Sr$_2$PtO$_2$ (space group No. 139) | HSE06 | theoretical band gap: 1.33 eV
LiBaAcTe$_3$ (space group No. 63) | PBE | theoretical band gap: 1.39 eV
LiPt$_2$Se$_3$ (space group No. 164) | HSE06 | theoretical band gap: 1.16 eV
AlBO$_3$ (space group No. 14) | HSE06 | theoretical band gap: 8.36 eV
Li2BeCl4 (space group I-42m) | DD-r²SCANH | theoretical band gap: 9.87 eV
RbMn$_4$AsS$_3$ (space group No. 107) | HSE06 | theoretical band gap: 0.40 eV
InAlP2 (space group Pmc21) | HSEsol | theoretical band gap: 2.13 eV; vs measured: Al0.5In0.5P (alloy, F-43m): smallest direct gap = 2.61 eV (film, 6e+17 carriers per cm³, p-type cladding layer in laser structure, photoreflectance)
La$_4$Ge$_3$ (space group No. 220) | PBE | theoretical band gap: 0.00 eV
Ni$_2$PdBr$_6$ (space group No. 12) | r²SCAN+rVV10 | theoretical band gap: 0.98 eV
CoI$_2$ (space group No. 82) | r²SCAN+U | theoretical band gap: 2.50 eV
KAuBi (space group P63/mmc) | r2SCAN | theoretical band gap: 0.00 eV
KNiBO$_3$ (space group No. 198) | r²SCAN+U | theoretical band gap: 3.51 eV
Na$_2$CdSe$_2$ (space group No. 11) | r²SCAN+rVV10 | theoretical band gap: 1.70 eV
YNiAl$_2$Si (space group No. 139) | PBE | theoretical band gap: 0.00 eV
BaSrPdH$_6$ (space group No. 41) | r2SCAN | theoretical band gap: 1.46 eV
PbMgP$_2$S$_6$ (space group No. 146) | r²SCAN+rVV10 | theoretical band gap: 2.58 eV